* CoCuIn3 in P3m1: GGA-PBEsol ab-plane ρ × λ 13.83 10⁻¹⁶ Ω m², out-of-plane (c-axis) ρλ product 24.33 10⁻¹⁶ Ω m², VRH Poisson's ratio 0.296, vL (polycrystal) 4.375 km s⁻¹, transverse acoustic velocity vT in polycrystalline form 2.357 km s⁻¹, Debye temperature ΘD from the average sound velocity 300.1 K
* AlAgCu2 in P4mm: SG4 ab-plane ρ × λ 8.174 10⁻¹⁶ Ω m², out-of-plane (c-axis) ρλ product 8.616 10⁻¹⁶ Ω m²